Relaxed structures from a DFT study of interstitial P in Ge4Se3S (P-1)

They can include metastable forms and reference structures, such as a clean host or a free molecule. Learned potentials proposed many of the starting structures, and made any amorphous part.

A periodic cell (Ge72PS18Se54, charge +3), relaxed in r2SCAN+rVV10:
145
Lattice="7.2487 8.5952 -10.8559 7.1351 8.7137 10.8612 10.3895 -8.62 10.8881" pbc="T T T"
S 5.519 6.406 -7.028
Se 7.857 9.329 -6.935
Ge 7.899 6.768 -6.665
Ge 7.645 4.579 -4.172
Ge 10.114 7.539 -4.13
Se 10.159 4.986 -3.849
S 12.487 7.938 -3.787
Se 9.204 10.735 -3.762
S 11.637 13.724 -3.707
Se 7.163 5.045 -1.669
Se 10.646 2.106 -1.649
Se 4.762 2.19 -1.647
Se 13.035 5.041 -1.613
Se 9.579 7.87 -1.613
Se 12.065 10.8 -1.572
Ge 8.128 1.773 -1.439
Ge 13.98 1.817 -1.427
Ge 2.239 1.862 -1.425
Ge 4.653 4.715 -1.367
Ge 7.065 7.554 -1.351
Ge 12.889 7.593 -1.409
Ge 11.936 13.372 -1.354
Ge 10.523 4.645 -1.338
Ge 9.603 10.391 -1.193
Ge 14.204 3.99 1.209
Ge 11.946 1.041 1.327
Ge 10.836 6.817 1.336
Ge 16.651 6.879 1.251
Ge 6.056 1.051 1.356
Ge 8.434 3.91 1.409
Ge 13.318 9.704 1.432
Ge 15.668 12.621 1.368
Ge 17.842 0.961 1.47
Se 3.557 0.668 1.641
Se 9.442 0.656 1.618
Se 11.741 3.581 1.599
Se 8.316 6.455 1.625
Se 14.144 6.521 1.583
Se 10.789 9.355 1.635
Se 15.334 0.653 1.66
Se 5.909 3.588 1.652
Se 16.671 9.375 1.673
Se 13.167 12.247 1.667
Se 15.576 15.153 1.704
Se 17.74 3.524 1.778
S 14.56 3.58 3.67
S 4.165 -2.236 3.828
S 10.031 -2.208 3.827
Se 12.356 0.691 3.845
S 8.881 3.554 3.782
Se 11.225 6.486 3.842
Se 17.086 6.541 3.843
S 7.866 9.341 3.815
S 13.723 9.337 3.808
Se 6.475 0.706 3.863
S 3.075 3.528 3.881
Ge 16.721 4.169 3.864
Se 5.384 6.477 3.877
Se 10.188 12.259 3.86
Se 16.088 12.256 3.879
Ge 12.434 -1.863 4.146
Ge 3.158 1.085 4.133
Ge 8.982 1.135 4.125
Ge 14.846 1.089 4.116
Ge 11.25 3.939 4.119
Ge 7.918 6.905 4.137
Ge 13.745 6.908 4.107
Ge 10.257 9.706 4.137
Ge 6.542 -1.845 4.157
Ge 5.478 3.921 4.169
Ge 16.091 9.72 4.165
Ge 12.711 12.688 4.163
P 17.083 3.908 6.206
Ge 6.225 -4 6.742
Ge 8.684 -1.018 6.747
Ge 11.015 1.743 6.739
Ge 13.243 4.684 6.671
Ge 15.873 7.676 6.689
Ge 12.407 10.541 6.721
Ge 18.324 10.506 6.722
Ge 12.092 -3.986 6.792
Ge 14.465 -0.976 6.767
Ge 5.201 1.776 6.769
Ge 19.55 4.717 6.798
Ge 7.618 4.781 6.787
Ge 9.934 7.574 6.751
Se 8.752 -3.575 7.001
Se 14.615 -3.517 7.029
Se 7.709 2.211 7.019
Se 13.564 2.188 7.013
Se 18.366 7.924 7.014
Se 6.64 8.005 7.035
Se 12.461 7.993 6.985
S 14.806 10.871 7.048
S 11.075 -0.67 7.074
S 16.913 -0.554 7.085
S 10.018 5.147 7.072
S 20.696 10.887 7.065
Ge 17.178 1.741 7.206
S 15.674 5.08 7.15
Se 8.174 -0.673 9.247
Se 10.625 2.229 9.233
Se 12.992 5.103 9.178
Se 15.404 7.937 9.182
Se 9.552 8.035 9.246
Se 9.26 -6.434 9.274
Se 11.653 -3.545 9.283
Se 14.004 -0.649 9.257
Se 7.213 5.109 9.301
Se 18.969 5.058 9.295
Se 21.272 7.996 9.267
Ge 10.463 4.781 9.44
Ge 9.141 -3.906 9.497
Ge 11.478 -1.003 9.451
Ge 8.11 1.868 9.525
Ge 13.869 1.871 9.529
Se 16.482 2.12 9.465
Ge 7.057 7.647 9.54
Ge 12.882 7.633 9.468
Ge 18.773 7.603 9.532
Ge 16.661 4.595 10.275
Ge 20.294 3.989 12.241
Ge 15.387 -1.82 12.257
Ge 11.965 1.042 12.326
Ge 17.846 0.97 12.341
Ge 14.308 3.989 12.275
Ge 10.852 6.841 12.316
Ge 22.632 6.82 12.336
Ge 16.705 6.854 12.343
Ge 13.07 -4.725 12.425
Se 12.868 -2.195 12.524
Se 15.313 0.722 12.538
Se 11.823 3.586 12.505
Se 17.748 3.577 12.513
Se 14.195 6.519 12.518
Se 20.103 6.506 12.523
S 12.412 0.661 14.696
Se 14.714 3.64 14.748
Ge 12.508 -1.75 15.013
Ge 14.802 1.068 15.033
Ge 11.369 4.056 15.013
Ge 17.199 4.112 15.067
Ge 14.543 -1.108 17.658
Ge 16.931 1.929 17.654
S 19.315 2.306 17.958

A periodic cell (Ge72PS18Se54, charge +2, atomic moments summing to 0.6 μB), relaxed in r2SCAN+rVV10:
145
Lattice="7.2487 8.5952 -10.8559 7.1351 8.7137 10.8612 10.3895 -8.62 10.8881" pbc="T T T"
Ge 7.73 6.833 -6.782
Ge 10.25 9.881 -6.817
P 10.157 7.443 -6.213
Ge 7.531 4.631 -4.119
Ge 10.476 7.222 -3.879
Se 10.174 4.854 -3.733
S 12.634 7.89 -3.689
Se 9.502 7.953 -1.782
Se 11.905 10.837 -1.658
Se 10.59 2.086 -1.599
Se 4.688 2.205 -1.621
Se 13.105 4.985 -1.551
Se 7.128 5.099 -1.637
Ge 6.932 7.627 -1.537
Ge 11.735 13.39 -1.452
Ge 13.934 1.801 -1.39
Ge 8.043 1.854 -1.409
Ge 2.157 1.96 -1.405
Ge 9.403 10.518 -1.45
Ge 4.61 4.743 -1.348
Ge 10.606 4.58 -1.157
Ge 13 7.523 -1.239
Ge 11.89 1.047 1.369
Ge 6.023 1.081 1.37
Ge 17.732 1.102 1.35
Ge 14.371 3.912 1.449
Ge 10.857 6.821 1.39
Ge 16.717 6.863 1.369
Ge 15.622 12.634 1.37
Ge 8.481 3.924 1.455
Ge 13.28 9.694 1.45
Se 15.227 0.702 1.627
Se 3.47 0.838 1.59
Se 11.832 3.587 1.648
Se 17.687 3.64 1.631
Se 8.34 6.475 1.602
Se 14.206 6.467 1.647
Se 10.75 9.353 1.602
Se 13.118 12.234 1.638
Se 15.413 15.182 1.611
Se 9.374 0.701 1.655
Se 5.959 3.607 1.653
Se 16.614 9.397 1.664
S 4.332 -2.343 3.75
S 9.963 -2.207 3.823
S 15.609 -2.206 3.777
S 8.909 3.587 3.824
S 14.78 3.567 3.821
S 13.691 9.341 3.822
S 7.819 9.353 3.78
Se 6.435 0.718 3.88
Se 12.297 0.71 3.871
Se 18.106 0.792 3.88
Se 11.25 6.495 3.887
Se 17.126 6.517 3.87
Se 16.046 12.295 3.884
Ge 12.37 -1.848 4.103
Ge 14.822 1.135 4.129
Ge 8.977 1.17 4.147
Ge 11.297 3.938 4.141
Ge 5.349 4.032 4.122
Ge 17.169 3.962 4.133
Ge 7.9 6.937 4.086
Ge 13.78 6.92 4.143
Ge 10.203 9.712 4.086
Ge 12.602 12.743 4.108
Ge 6.757 -1.784 4.188
Ge 16.068 9.716 4.156
Ge 18.567 12.457 4.189
Ge 12.077 -3.984 6.736
Ge 14.512 -1.012 6.705
Ge 5.129 1.806 6.719
Ge 10.988 1.797 6.742
Ge 16.834 1.818 6.724
Ge 7.54 4.797 6.736
Ge 13.44 4.767 6.737
Ge 19.329 4.757 6.694
Ge 9.92 7.548 6.711
Ge 15.776 7.56 6.744
Ge 12.324 10.572 6.744
Ge 6.235 -4.01 6.78
Ge 8.715 -1.018 6.762
Ge 18.289 10.465 6.757
Se 8.753 -3.566 7.037
Se 14.607 -3.562 7.022
S 16.91 -0.625 7.008
Se 7.619 2.231 7.017
Se 13.499 2.219 7.024
Se 19.382 2.186 6.959
Se 18.303 7.931 7.038
Se 12.411 8.002 7.011
S 11.086 -0.622 7.08
S 15.822 5.146 7.067
S 21.718 5.124 7.053
S 9.947 5.154 7.063
S 14.724 10.945 7.068
S 20.664 10.873 7.092
Se 11.667 -3.523 9.235
Se 14.061 -0.656 9.217
Se 16.429 2.238 9.231
Se 10.527 2.268 9.248
Se 7.012 5.134 9.226
Se 12.917 5.122 9.24
Se 18.805 5.055 9.204
Se 21.225 7.969 9.24
Se 9.208 -6.431 9.253
Se 8.217 -0.649 9.274
Se 15.318 8.027 9.253
Se 9.393 8.071 9.269
Ge 10.398 4.79 9.417
Ge 16.279 4.775 9.437
Ge 9.153 -3.894 9.546
Ge 11.533 -0.984 9.458
Ge 8.023 1.892 9.536
Ge 13.929 1.872 9.528
Ge 12.827 7.649 9.492
Ge 18.72 7.587 9.548
Ge 6.839 7.661 9.519
Ge 10.5 7.147 11.559
Ge 15.331 -1.721 12.209
Ge 20.09 4 12.206
Ge 12.968 -4.566 12.266
Ge 11.893 1.127 12.297
Ge 17.773 1.101 12.298
Ge 14.261 4.009 12.252
Ge 16.67 6.87 12.305
Ge 22.469 6.855 12.273
Se 19.936 6.531 12.447
Se 12.808 -2.012 12.453
Se 15.252 0.797 12.504
Se 17.594 3.64 12.502
Se 11.746 3.674 12.547
Se 14.148 6.539 12.539
S 13.359 -4.773 14.631
Se 15.769 -2.061 14.716
S 12.336 0.775 14.672
Se 20.502 3.634 14.714
Se 14.665 3.678 14.751
Ge 12.408 -1.676 14.963
Ge 14.722 1.124 15.003
Ge 17.191 4.086 15.005
Ge 14.413 -1.04 17.591
Ge 16.878 1.939 17.623
Se 16.943 -0.616 17.894
S 19.266 2.304 17.963

A periodic cell (Ge72PS18Se54, charge +1), relaxed in r2SCAN+rVV10:
145
Lattice="7.2487 8.5952 -10.8559 7.1351 8.7137 10.8612 10.3895 -8.62 10.8881" pbc="T T T"
Ge 7.783 6.748 -6.726
P 10.187 7.409 -6.229
Ge 7.547 4.62 -4.107
Ge 10.5 7.202 -3.912
Se 9.021 10.806 -3.939
Se 10.192 4.834 -3.718
S 12.655 7.861 -3.679
Se 9.524 7.955 -1.821
Se 11.929 10.841 -1.662
Se 10.603 2.073 -1.602
Se 4.696 2.205 -1.634
Se 7.126 5.099 -1.624
Se 13.112 4.982 -1.53
Ge 6.958 7.626 -1.54
Ge 9.432 10.522 -1.465
Ge 8.053 1.847 -1.402
Ge 13.948 1.805 -1.399
Ge 2.162 1.973 -1.405
Ge 11.761 13.385 -1.446
Ge 4.615 4.743 -1.344
Ge 10.612 4.573 -1.155
Ge 13.016 7.523 -1.242
Ge 11.92 1.035 1.384
Ge 17.779 1.047 1.391
Ge 6.017 1.074 1.369
Ge 10.887 6.809 1.393
Ge 16.762 6.833 1.381
Ge 15.647 12.62 1.375
Ge 8.444 3.909 1.467
Ge 14.39 3.9 1.467
Ge 13.299 9.713 1.462
Se 9.408 0.689 1.648
Se 15.259 0.701 1.6
Se 3.498 0.785 1.589
Se 17.69 3.602 1.631
Se 8.371 6.462 1.591
Se 10.767 9.35 1.612
Se 13.147 12.248 1.633
Se 15.458 15.149 1.646
Se 5.917 3.602 1.692
Se 11.841 3.579 1.67
Se 14.249 6.452 1.652
Se 16.634 9.37 1.671
S 4.37 -2.373 3.735
S 15.513 -2.171 3.734
S 9.999 -2.234 3.774
S 14.806 3.538 3.82
S 8.912 3.576 3.828
S 13.711 9.337 3.823
S 7.834 9.353 3.768
Se 6.443 0.708 3.875
Se 12.339 0.696 3.872
Se 18.142 0.743 3.895
Se 11.264 6.495 3.886
Se 17.191 6.469 3.86
Se 16.101 12.269 3.878
Ge 12.421 -1.863 4.079
Ge 14.864 1.092 4.1
Ge 3.086 1.235 4.084
Ge 8.981 1.153 4.132
Ge 11.298 3.935 4.15
Ge 17.201 3.92 4.118
Ge 5.228 4.072 4.149
Ge 7.907 6.933 4.064
Ge 13.799 6.914 4.136
Ge 10.21 9.725 4.084
Ge 12.591 12.816 4.092
Ge 6.744 -1.8 4.191
Ge 16.092 9.705 4.154
Ge 12.086 -3.975 6.734
Ge 8.734 -1.01 6.74
Ge 14.546 -1.016 6.672
Ge 5.152 1.786 6.713
Ge 11.004 1.808 6.739
Ge 16.869 1.807 6.707
Ge 7.55 4.803 6.721
Ge 13.46 4.773 6.719
Ge 19.358 4.75 6.676
Ge 9.926 7.558 6.703
Ge 15.79 7.569 6.747
Ge 18.293 10.464 6.748
Ge 12.335 10.578 6.736
Ge 6.242 -3.999 6.798
Se 8.763 -3.562 7.033
Se 14.622 -3.566 7.016
S 16.936 -0.637 7.007
Se 7.635 2.24 7.015
Se 13.511 2.231 7.016
Se 18.317 7.926 7.026
Se 12.415 8.007 7.008
S 11.101 -0.611 7.071
S 21.735 5.132 7.062
S 9.953 5.166 7.057
S 15.835 5.153 7.067
S 14.731 10.933 7.081
S 20.664 10.878 7.091
Se 9.227 -6.435 9.239
Se 11.674 -3.518 9.23
Se 8.231 -0.65 9.249
Se 14.072 -0.653 9.169
Se 16.441 2.237 9.213
Se 10.544 2.271 9.25
Se 18.824 5.042 9.185
Se 7.035 5.13 9.212
Se 12.923 5.123 9.209
Se 21.232 7.978 9.235
Se 15.314 8.025 9.257
Se 9.386 8.091 9.264
Ge 11.552 -0.976 9.446
Ge 10.405 4.792 9.41
Ge 16.298 4.764 9.429
Ge 9.165 -3.892 9.538
Ge 8.044 1.892 9.531
Ge 13.945 1.874 9.513
Ge 12.828 7.648 9.484
Ge 18.732 7.58 9.531
Ge 6.843 7.657 9.525
Ge 10.506 7.127 11.506
Ge 15.345 -1.706 12.171
Ge 14.28 4.027 12.228
Ge 20.104 3.999 12.195
Ge 12.967 -4.555 12.316
Se 12.819 -1.987 12.344
Ge 11.913 1.142 12.3
Ge 17.781 1.082 12.288
Ge 16.697 6.856 12.285
Ge 22.453 6.85 12.274
Se 19.901 6.531 12.428
Se 15.256 0.808 12.499
Se 17.619 3.612 12.469
Se 11.765 3.697 12.473
Se 14.165 6.552 12.561
S 13.255 -4.551 14.672
Se 15.786 -2.031 14.688
S 12.33 0.801 14.665
Se 20.507 3.634 14.703
Se 14.676 3.681 14.723
Ge 12.489 -1.762 14.878
Ge 14.696 1.127 14.997
Ge 11.39 3.818 14.981
Ge 17.205 4.071 14.962
Ge 14.423 -1.03 17.592
Ge 16.885 1.944 17.613
Se 16.952 -0.612 17.904
S 19.27 2.314 17.958

A periodic cell (Ge32PS8Se24, charge +1), relaxed in r2SCAN+rVV10 with forces of up to 0.15 eV/Å left:
65
Lattice="-11.7588 0.0165 -0.0215 3.5389 -2.9523 -10.8487 -3.7098 -11.5476 0.0072" pbc="T T T"
Ge -4.865 -4.963 -10.284
Ge -11.738 -13.385 -9.596
Ge -7.042 -7.706 -9.587
Ge -1.138 -7.682 -9.57
Ge -3.523 -10.55 -9.476
Se -7.351 -5.152 -9.547
Ge 1.281 -4.805 -9.543
Ge -5.758 -13.579 -9.423
Ge -9.356 -10.605 -9.392
Se -2.478 -13.79 -9.3
Se -9.509 -8.077 -9.256
Se -1.282 -5.147 -9.306
Se -6.015 -11.008 -9.191
Se -0.123 -10.895 -9.229
Se -3.639 -7.984 -9.222
Se -4.569 -2.459 -8.917
P -4.883 -4.543 -7.909
S -10.084 -5.091 -7.195
S -3.016 -10.91 -7.1
Se -6.511 -7.926 -7.059
Se -7.629 -2.188 -7.069
S -8.931 -10.771 -6.997
Se -0.699 -7.975 -7.049
Ge -7.251 -4.689 -6.962
Se -1.565 -2.322 -6.976
Ge -2.812 -13.318 -6.786
Ge -0.654 -10.507 -6.75
Ge -9.941 -7.448 -6.764
Ge -1.059 -4.856 -6.796
Ge -6.521 -10.478 -6.711
Ge -3.936 -7.751 -6.695
S -3.553 -5.299 -6.513
Ge -8.962 -13.093 -6.328
Ge -9.039 -1.217 -4.321
Ge -10.276 -9.681 -4.164
Ge -7.922 -6.932 -4.198
Ge -5.394 -4.014 -4.158
Ge 0.4 -4.025 -4.169
Ge -4.401 -9.735 -4.141
Ge -2.063 -6.941 -4.084
Ge -3.146 -1.161 -4.095
Se -10.239 -12.262 -3.929
Se -4.353 -12.283 -3.885
S -8.964 -3.601 -3.891
S -2.008 -9.353 -3.806
S -7.878 -9.34 -3.831
Se -11.299 -6.534 -3.835
Se -5.405 -6.531 -3.808
S -3.064 -3.548 -3.701
Se -9.501 -0.664 -1.8
Se -8.373 -6.485 -1.663
Se -11.871 -3.587 -1.722
Se -6.027 -3.582 -1.707
Se -10.791 -9.393 -1.641
Se -4.918 -9.37 -1.644
Se -2.484 -6.491 -1.601
Ge -8.531 -3.972 -1.552
Se -3.601 -0.659 -1.634
Ge -13.319 -9.689 -1.474
Ge -7.447 -9.663 -1.446
Ge -6.097 -1.063 -1.403
Ge -0.239 -1.068 -1.403
Ge -10.865 -6.865 -1.323
Ge -4.99 -6.849 -1.302
Ge -2.605 -3.955 -1.343

A periodic cell (Ge32PS8Se24, charge +3), relaxed in HSE06:
65
Lattice="-11.7588 0.0165 -0.0215 3.5389 -2.9523 -10.8487 -3.7098 -11.5476 0.0072" pbc="T T T"
Ge -11.883 -13.328 -9.698
Ge 1.132 -4.64 -9.724
Ge -1.109 -7.57 -9.579
Ge -5.912 -13.375 -9.542
Ge -9.318 -10.569 -9.458
Ge -3.46 -10.55 -9.428
Ge -6.98 -7.687 -9.416
Se -8.41 -13.774 -9.251
Se -2.617 -13.687 -9.299
Se -9.463 -8.033 -9.26
Se -3.606 -7.974 -9.281
Se -1.32 -5.05 -9.264
Ge -4.519 -4.731 -9.337
Se -5.981 -10.851 -9.204
Se -0.101 -10.852 -9.236
Se -7.076 -5.132 -9.086
S -10.238 -5.064 -7.278
S -8.886 -10.919 -7.087
S -3.034 -10.845 -7.067
Se -0.712 -7.932 -7.059
Se -7.739 -2.079 -7.084
Se -6.572 -7.955 -6.952
S -4.115 -5.099 -7.007
Ge -8.108 -4.433 -7.044
Se -1.802 -2.155 -7.029
Ge -8.797 -13.313 -6.75
Ge -9.979 -7.514 -6.807
Ge -2.99 -13.268 -6.746
Ge -6.508 -10.513 -6.715
Ge -0.668 -10.455 -6.744
Ge -4.054 -7.52 -6.743
Ge -1.727 -4.692 -6.727
P -7.685 -4.756 -4.72
Ge -12.657 -12.552 -4.167
Ge -5.262 -3.997 -4.159
Ge -2.96 -1.297 -4.221
Ge -4.296 -9.757 -4.145
Ge -10.332 -9.608 -4.144
Ge -1.987 -6.988 -4.129
Ge 0.077 -3.945 -4.113
Se -4.223 -12.287 -3.871
Se -10.174 -12.16 -3.88
Se -11.264 -6.444 -3.875
S -1.917 -9.401 -3.805
S -7.891 -9.159 -3.833
Se -5.182 -6.554 -3.774
S -2.659 -3.654 -3.778
Ge -7.571 -6.905 -3.694
S -9.069 -3.599 -3.714
Se -10.786 -9.295 -1.651
Se -5.866 -3.566 -1.69
Se -9.397 -0.711 -1.667
Se -3.548 -0.671 -1.721
Se -4.832 -9.401 -1.619
Se -2.323 -6.524 -1.601
Se -11.698 -3.569 -1.603
Se -8.328 -6.476 -1.473
Ge -13.283 -9.717 -1.438
Ge -7.356 -9.712 -1.369
Ge -10.953 -6.786 -1.367
Ge -2.447 -3.961 -1.385
Ge -0.138 -1.057 -1.376
Ge -6.034 -1.022 -1.391
Ge -4.78 -6.903 -1.165
Ge -8.25 -3.972 -0.989

A periodic cell (Ge32PS8Se24, charge +2, net moment 1 μB), relaxed in HSE06:
65
Lattice="-11.7588 0.0165 -0.0215 3.5389 -2.9523 -10.8487 -3.7098 -11.5476 0.0072" pbc="T T T"
Ge -4.802 -4.536 -10.004
Ge -11.839 -13.357 -9.567
Ge -5.88 -13.416 -9.487
Ge -9.346 -10.429 -9.479
Ge -1.107 -7.67 -9.483
Ge -6.997 -7.559 -9.52
Ge 1.212 -4.757 -9.464
Ge -3.453 -10.562 -9.411
Se -8.43 -13.669 -9.251
Se -2.575 -13.748 -9.257
Se -1.307 -5.138 -9.296
Se -5.961 -10.904 -9.178
Se -0.115 -10.849 -9.231
Se -3.596 -8.026 -9.209
Se -9.495 -7.886 -9.238
Se -7.169 -5.023 -9.222
S -3.937 -5.245 -7.161
S -8.949 -10.681 -7.105
S -10.366 -5.017 -7.091
S -3.009 -10.901 -7.044
Se -0.715 -7.98 -6.986
Se -6.549 -7.931 -7.016
Se -1.725 -2.268 -7.002
Se -7.738 -2.086 -7.014
Ge -2.937 -13.315 -6.753
Ge -8.941 -13.173 -6.826
Ge -1.324 -4.78 -6.766
Ge -7.725 -4.641 -6.76
Ge -6.578 -10.458 -6.714
Ge -0.632 -10.519 -6.729
Ge -4.045 -7.711 -6.708
Ge -10.018 -7.388 -6.721
P -5.337 -4.079 -6.208
Ge -11.311 -4.003 -4.159
Ge -8.972 -1.184 -4.194
Ge -4.315 -9.818 -4.111
Ge -10.265 -9.682 -4.148
Ge -1.984 -7.013 -4.119
Ge -7.932 -6.912 -4.116
Ge -3.061 -1.216 -4.142
Se -10.177 -12.253 -3.926
Ge -4.964 -4.348 -3.887
S -8.922 -3.593 -3.874
Se -4.281 -12.352 -3.791
S -1.946 -9.419 -3.751
S -7.877 -9.298 -3.793
Se -11.225 -6.536 -3.833
Se -5.293 -6.698 -3.73
S -2.836 -3.661 -3.649
Se -5.961 -3.575 -1.834
Se -3.574 -0.666 -1.665
Se -4.867 -9.454 -1.61
Se -10.755 -9.384 -1.637
Se -2.375 -6.565 -1.574
Se -8.332 -6.449 -1.615
Se -11.733 -3.634 -1.629
Se -9.453 -0.692 -1.599
Ge -8.506 -3.944 -1.539
Ge -6.043 -1.018 -1.475
Ge -13.278 -9.669 -1.395
Ge -7.41 -9.681 -1.417
Ge -10.831 -6.855 -1.308
Ge -0.202 -1.13 -1.277
Ge -2.437 -4.064 -1.173
Ge -4.854 -6.968 -1.142

A periodic cell (Ge32PS8Se24, charge +1), relaxed in HSE06:
65
Lattice="-11.7588 0.0165 -0.0215 3.5389 -2.9523 -10.8487 -3.7098 -11.5476 0.0072" pbc="T T T"
Ge -4.714 -4.594 -9.837
Ge -11.788 -13.369 -9.506
Ge -5.882 -13.421 -9.474
Ge -1.095 -7.692 -9.49
Ge -7.009 -7.523 -9.54
Ge 1.207 -4.74 -9.469
Ge -3.482 -10.598 -9.384
Ge -9.357 -10.351 -9.411
Se -2.543 -13.726 -9.267
Se -9.52 -7.788 -9.295
Se -1.317 -5.16 -9.345
Se -8.397 -13.712 -9.198
Se -0.123 -10.847 -9.233
Se -3.589 -8.055 -9.231
Se -7.126 -5 -9.203
Se -6.001 -10.913 -9.145
S -3.96 -5.278 -7.226
S -9.075 -10.462 -7.075
S 1.28 -4.98 -7.084
S -2.998 -10.915 -7.034
Se -0.699 -7.996 -6.997
Se -6.549 -7.892 -7.036
Se -1.685 -2.31 -7.005
Se -7.686 -2.089 -6.984
Ge -2.909 -13.338 -6.765
Ge -10.007 -7.338 -6.77
Ge -1.26 -4.833 -6.802
Ge -8.82 -13.158 -6.717
Ge -0.609 -10.537 -6.739
Ge -6.727 -10.404 -6.694
Ge -4.047 -7.702 -6.743
Ge -7.67 -4.687 -6.722
P -5.336 -4.086 -6.246
Ge -10.285 -9.682 -4.156
Ge -11.326 -4.008 -4.16
Ge -8.983 -1.176 -4.209
Ge -3.047 -1.236 -4.157
Ge -4.32 -9.823 -4.124
Ge -1.994 -7.009 -4.123
Ge -7.936 -6.92 -4.114
Se -10.183 -12.243 -3.923
Ge -4.968 -4.38 -3.938
S -8.942 -3.598 -3.884
Se -4.271 -12.358 -3.794
S -1.955 -9.41 -3.754
S -7.891 -9.304 -3.797
Se -11.235 -6.537 -3.822
Se -5.292 -6.724 -3.72
S -2.842 -3.685 -3.663
Se -5.97 -3.582 -1.887
Se -3.572 -0.673 -1.676
Se -4.869 -9.468 -1.619
Se -10.759 -9.395 -1.634
Se -2.384 -6.569 -1.571
Se -8.338 -6.451 -1.614
Ge -8.51 -3.937 -1.55
Se -11.743 -3.63 -1.637
Se -9.433 -0.708 -1.611
Ge -6.044 -1.023 -1.475
Ge -13.28 -9.704 -1.391
Ge -7.41 -9.693 -1.42
Ge -10.835 -6.866 -1.294
Ge -0.174 -1.12 -1.281
Ge -2.455 -4.063 -1.187
Ge -4.857 -6.985 -1.142

A periodic cell (Ge32PS8Se24, net moment 1 μB), relaxed in HSE06:
65
Lattice="-11.7588 0.0165 -0.0215 3.5389 -2.9523 -10.8487 -3.7098 -11.5476 0.0072" pbc="T T T"
Ge -11.783 -13.382 -9.573
Ge -6.961 -7.669 -9.592
Ge -5.871 -13.41 -9.517
Ge -1.071 -7.637 -9.508
Se -7.024 -5.123 -9.468
Ge -4.498 -4.771 -9.481
Ge 1.313 -4.768 -9.512
Ge -9.316 -10.576 -9.444
Ge -3.427 -10.561 -9.41
Se -9.451 -8.047 -9.268
Se -8.369 -13.79 -9.246
Se -2.514 -13.787 -9.205
Se -5.955 -10.884 -9.216
Se -0.082 -10.884 -9.2
Se -3.56 -8.025 -9.176
Se -1.189 -5.11 -9.214
S -9.944 -5.139 -7.194
S -8.869 -10.918 -7.067
Se -6.555 -7.951 -7.076
S -4.111 -5.116 -7.097
Se -7.632 -2.202 -7.106
S -2.986 -10.914 -7.046
Se -0.639 -7.972 -7.011
Ge -7.58 -4.732 -7.007
Se -1.759 -2.182 -7.013
Ge -8.812 -13.337 -6.75
Ge -9.876 -7.536 -6.781
Ge -2.939 -13.32 -6.689
Ge -6.492 -10.506 -6.733
Ge -0.603 -10.515 -6.707
Ge -4.06 -7.504 -6.677
Ge -1.727 -4.722 -6.717
S -8.047 -4.409 -4.486
Ge -5.492 -3.985 -4.173
Ge -10.14 -9.795 -4.141
Ge -4.363 -9.708 -4.125
Ge -7.929 -6.994 -4.117
Ge -2.069 -6.861 -4.092
Ge -3.075 -1.247 -4.136
Ge -12.76 -12.543 -3.992
Ge 0.168 -3.877 -3.988
Se -5.392 -6.549 -3.859
Se -10.234 -12.318 -3.796
Se -4.287 -12.255 -3.818
S -7.785 -9.563 -3.766
S -1.992 -9.277 -3.775
Se -11.322 -6.389 -3.82
S -2.891 -3.622 -3.778
P -9.302 -3.314 -3.309
Se -10.777 -9.323 -1.678
Se -5.978 -3.632 -1.661
Se -4.884 -9.38 -1.639
Se -8.364 -6.496 -1.628
Se -2.504 -6.44 -1.599
Se -3.529 -0.802 -1.618
Se -9.51 -0.515 -1.577
Se -11.951 -3.501 -1.543
Ge -7.399 -9.807 -1.427
Ge -13.315 -9.536 -1.432
Ge -2.704 -3.882 -1.425
Ge -4.989 -6.851 -1.348
Ge -10.865 -6.82 -1.345
Ge -6.028 -1.115 -1.308
Ge -0.254 -0.972 -1.296
Ge -8.4 -4.044 -1.092

A periodic cell (Ge32PS8Se24, charge -1), relaxed in HSE06:
65
Lattice="-11.7588 0.0165 -0.0215 3.5389 -2.9523 -10.8487 -3.7098 -11.5476 0.0072" pbc="T T T"
Ge -9.333 -10.542 -9.855
Ge -5.769 -13.551 -9.569
Ge -11.758 -13.379 -9.582
Ge -6.929 -7.689 -9.547
Ge -1.03 -7.675 -9.529
Ge -4.471 -4.971 -9.461
Se -5.817 -10.998 -9.364
Ge -3.302 -10.65 -9.445
Ge 1.383 -4.714 -9.429
Se -8.273 -14.005 -9.307
Se -2.5 -13.717 -9.263
Se -9.415 -8.068 -9.276
Se -3.516 -8.086 -9.281
Se -0.021 -10.888 -9.218
Se -7.014 -5.179 -9.233
Se -1.142 -5.137 -9.247
P -8.506 -11.189 -7.657
S -3.13 -10.901 -7.098
Se -6.47 -8.109 -7.079
S -4.022 -5.254 -7.102
S -9.998 -4.947 -7.131
Se -7.55 -2.177 -7.109
Se -0.629 -7.982 -7.027
Se -1.733 -2.263 -7.05
Ge -6.225 -10.657 -6.907
Ge -5.003 -1.937 -6.888
Ge -3.958 -7.669 -6.794
Ge -9.831 -7.614 -6.783
Ge -1.65 -4.807 -6.764
Ge -7.655 -4.703 -6.775
Ge -2.94 -13.263 -6.748
Ge -12.243 -10.526 -6.735
S -9.733 -10.155 -6.38
Ge -4.322 -9.771 -4.166
Ge -1.98 -6.992 -4.231
Ge -11.306 -3.974 -4.171
Ge -5.452 -3.974 -4.17
Ge -3.124 -1.157 -4.185
Ge -7.928 -6.943 -4.119
Ge -8.986 -1.145 -4.147
Se -4.298 -12.307 -3.855
Ge -10.294 -9.697 -3.86
Se -11.242 -6.526 -3.861
Se -5.402 -6.523 -3.871
Se -10.187 -12.259 -3.762
S -1.944 -9.374 -3.794
S -8.932 -3.565 -3.824
S -3.072 -3.562 -3.833
S -7.89 -9.328 -3.68
Se -4.855 -9.381 -1.669
Se -2.476 -6.455 -1.745
Se -11.85 -3.592 -1.689
Se -5.963 -3.609 -1.672
Se -9.438 -0.686 -1.657
Se -3.543 -0.7 -1.669
Se -8.342 -6.436 -1.636
Ge -8.485 -3.912 -1.452
Ge -2.619 -3.935 -1.472
Ge -13.314 -9.692 -1.412
Ge -7.363 -9.719 -1.361
Se -10.792 -9.346 -1.383
Ge -4.959 -6.851 -1.385
Ge -0.17 -1.082 -1.355
Ge -10.848 -6.797 -1.328
Ge -6.032 -1.099 -1.31
